DFT results

Compound & Symmetry & Theory & Work function [eV] \\
\hline
Mn₅Si₃C (112̄2) surface & P6₃/mcm, no. 193 & r2SCAN & 4.41 \\